Simulation summary

Q: What does rVV10 give for 1T-HfSe2 (+4.5% shear strain between [1-100] and [0001])?
A: The lowest ω_opt(Γ) (< 0 if imaginary) is 81.54 cm⁻¹.

Q: What does PET-OMat-S (machine-learned potential) give for BaCu2O4 (space group I4_1/a)?
A: The lowest ω_opt(Γ) (< 0 if imaginary) is 101.6 cm⁻¹, the mean κ_lat (T = 300 K) is 6.247 W/m·K, the lattice thermal conductivity perpendicular to the c axis at room temperature is 6.457 W/m·K, the lattice contribution to the c-axis thermal conductivity at room temperature is 5.827 W/m·K and the Tr(κL)/3 at room temperature with zero isotopic mass variance is 6.278 W/m·K.

Task: estimate the DFT-PBEsol result for MgHfF6 (space group C2/m) (on the lattice of MgTiF6).
Answer: lowest ω_opt(Γ) (< 0 if imaginary) -58.33 cm⁻¹, mean high-frequency relative permittivity 2.104 and directionally averaged long-wavelength refractive index 1.451

Q: What does DFT-PBEsol give for MgCd3O4 (space group Pmmm)?
A: The lowest ω_opt(Γ) (< 0 if imaginary) is 83.48 cm⁻¹.

Task: estimate the PET-OMAD-S (machine-learned potential) result for PdCu4Sb (space group F-43m) (+2.25% shear strain between [001] and [110]).
Answer: lowest ω_opt(Γ) (< 0 if imaginary) 15.46 cm⁻¹

Q: What does DFT-PBEsol give for monoclinic fergusonite LuNbO4 (+0.8% uniaxial strain along [100])?
A: The lowest ω_opt(Γ) (< 0 if imaginary) is 109.9 cm⁻¹, the mean high-frequency relative permittivity is 5.065 and the directionally averaged long-wavelength refractive index is 2.251.

Task: estimate the HISS result for cubic MgO2 (-1.5% biaxial strain in the (001) plane).
Answer: lowest ω_opt(Γ) (< 0 if imaginary) 227.5 cm⁻¹

Q: What does DFT-r2SCAN give for ordered Mg0.25Zn0.75Se0.5Te0.5 (space group P3m1) (at 8 GPa)?
A: The lowest ω_opt(Γ) (< 0 if imaginary) is 13.98 cm⁻¹.

Task: estimate the PET-MAD-S 1.6 (machine-learned potential) result for LiHg2BSe4 (space group I-4) (+3% biaxial strain in the (001) plane, other dimensions held).
Answer: lowest ω_opt(Γ) (< 0 if imaginary) 34.49 cm⁻¹

Q: What does DFT-HSE06 give for HfNiGa (space group I4mm)?
A: The lowest ω_opt(Γ) (< 0 if imaginary) is 119.4 cm⁻¹.

Task: estimate the DFT-PBEsol result for CdPb3Sn2Se6 (space group Pm) (at 3 GPa).
Answer: lowest ω_opt(Γ) (< 0 if imaginary) 19.65 cm⁻¹

Task: estimate the DFT-PBEsol result for MoSi2-type Au2Al (+0.8% uniaxial strain along [110]).
Answer: lowest ω_opt(Γ) (< 0 if imaginary) 89.27 cm⁻¹

Q: What does PET-OMAD-S+D3(BJ) (machine-learned potential) give for Pb2CdI6 (space group P-31m) (-2.25% biaxial strain in the (0001) plane, other dimensions held)?
A: The lowest ω_opt(Γ) (< 0 if imaginary) is 10.83 cm⁻¹.

Task: estimate the DFT-r2SCAN result for AlNbO4 (space group Pnc2) (+2.4% uniaxial strain along [100], other dimensions held).
Answer: lowest ω_opt(Γ) (< 0 if imaginary) 142.7 cm⁻¹

Task: estimate the DFT-r2SCAN result for ordered LiMg0.5Hg0.5F3 (space group R3).
Answer: lowest ω_opt(Γ) (< 0 if imaginary) 99.53 cm⁻¹, mean high-frequency relative permittivity 2.395, directionally averaged long-wavelength refractive index 1.548 and optical birefringence (extraordinary minus ordinary) -0.017

Task: estimate the PET-MAD-S 1.6 (machine-learned potential) result for ScAlN2 (space group C2/m).
Answer: lowest ω_opt(Γ) (< 0 if imaginary) 207.8 cm⁻¹

Q: What does DFT-PBEsol give for ordered Sn0.5Ge0.5S0.25Se0.75 (space group R3m) (+1.5% uniaxial strain along [11-20]) (remark: doubtful: it relaxed to a cell whose proportions differ from the given one's by over 8%)?
A: The lowest ω_opt(Γ) (< 0 if imaginary) is -40.81 cm⁻¹.

Task: estimate the DFT-HSE06 result for CdZn3S3Te (space group P3m1) (at 0.5 GPa).
Answer: lowest ω_opt(Γ) (< 0 if imaginary) 40.05 cm⁻¹

Task: estimate the DFT-PBEsol result for Ti2GeO6 (space group P-31m).
Answer: lowest ω_opt(Γ) (< 0 if imaginary) -51.59 cm⁻¹, mean high-frequency relative permittivity 6.877, directionally averaged long-wavelength refractive index 2.623 and optical birefringence (extraordinary minus ordinary) -0.360

Task: estimate the DFT-HSE06 result for CsCl-type RhIn (space group Pm-3m) (+1.6% biaxial strain in the (110) plane, other dimensions held).
Answer: lowest ω_opt(Γ) (< 0 if imaginary) 152.0 cm⁻¹

Task: estimate the DFT-PBEsol result for LiNbO3-type ZnSnO3 (+1% biaxial strain in the (11-20) plane).
Answer: lowest ω_opt(Γ) (< 0 if imaginary) 104.5 cm⁻¹

Q: What does DFT-PBEsol give for 8H-SiC (at 5 GPa)?
A: The lowest ω_opt(Γ) (< 0 if imaginary) is 109.9 cm⁻¹, the mean κ_lat (T = 300 K) is 392.3 W/m·K, the lattice thermal conductivity perpendicular to the c axis at room temperature is 442.4 W/m·K, the lattice contribution to the c-axis thermal conductivity at room temperature is 292.1 W/m·K and the Tr(κL)/3 at room temperature with zero isotopic mass variance is 448.7 W/m·K.
In the lab, SiC (4H, P63mc) at ambient pressure shows a thermal conductivity of 345 W/(m K) (single crystal, along c, 300 K, semi-insulating). In the lab, SiC (6H, P63mc) at ambient pressure shows a thermal conductivity of 4.9 W/(cm K), or 490 W/(m K) (in the basal plane, 298 K). In the lab, SiC (phase not stated) at ambient pressure shows a thermal conductivity of 5 W/(cm K), or 500 W/(m K) (approximate).

Task: estimate the DFT-PBEsol result for V3Ta2NbC6 (space group P4mm).
Answer: lowest ω_opt(Γ) (< 0 if imaginary) 84.85 cm⁻¹

Task: estimate the DFT-PBEsol result for ordered Si0.75Ge0.25O2 (space group Pmmm).
Answer: lowest ω_opt(Γ) (< 0 if imaginary) 191.8 cm⁻¹, mean high-frequency relative permittivity 3.688 and directionally averaged long-wavelength refractive index 1.921